With r²SCAN+rVV10, we obtain for the reaction O-H* + MoOF4 → O-MoOF3* + HF on amorphous Ta2O5 with 4.7×10¹⁴ OH/cm² (1.27 nm² cell) (remark: one patch of a glass that a learned potential made; the slab has a lower form) a dTS(H–F) of the bond formed in the reaction of 1.04 Å, a dTS(Mo–O) of the bond formed in the reaction of 1.82 Å, an O–H separation at the saddle point for the bond that breaks of 1.35 Å, a Mo–F separation at the saddle point for the bond that breaks of 2.37 Å, a TS imaginary frequency (lower bound) of 36 cm-1 and a ZPE(TS) − ZPE(separated reactants) of 0.02 eV.
Calculations on the reaction O-H* + WF6 → O-WF5* + HF on amorphous HfO2 with 6.7×10¹⁴ OH/cm² (1.19 nm² cell) with r²SCAN+rVV10 (remark: one patch of a glass that a learned potential made) yield a dTS(H–F) of the bond formed in the reaction of 1.05 Å, a dTS(W–O) of the bond formed in the reaction of 1.79 Å, an O–H separation at the saddle point for the bond that breaks of 1.35 Å, a W–F separation at the saddle point for the bond that breaks of 2.50 Å, a TS imaginary frequency (lower bound) of 119 cm-1 and a ZPE(TS) − ZPE(separated reactants) of 0.00 eV.
With r²SCAN+rVV10, we obtain for the reaction O-H* + MoF6 → O-MoF5* + HF (with that O pulled off the surface in the product's settled form) on amorphous TiO2 with 4.1×10¹⁴ OH/cm² (1.46 nm² cell) (remark: an unconfirmed saddle; one patch of a glass that a learned potential made) a dTS(H–F) of the bond formed in the reaction of 0.99 Å, a dTS(Mo–O) of the bond formed in the reaction of 1.75 Å, an O–H separation at the saddle point for the bond that breaks of 1.49 Å, a Mo–F separation at the saddle point for the bond that breaks of 2.48 Å and a TS imaginary frequency (lower bound) of 33 cm-1.
With r²SCAN+rVV10, we obtain for the reaction O-H* + WF6 → O-WF5* + HF (first ligand exchange) on hydroxylated (0001) surface of wurtzite-type ZnO, bearing 5.6 bridging OH groups per square nanometre (1.08 nm² cell) (remark: the polar slab has an unscreened field) a d(H–F) at the TS (bond formed) of 1.17 Å, a d(W–O) at the TS (bond formed) of 1.93 Å, a transition-state interatomic distance of the O–H bond broken in the reaction of 1.17 Å, a transition-state interatomic distance of the W–F bond broken in the reaction of 2.35 Å and a lower limit of the transition-state imaginary frequency of 555 cm-1.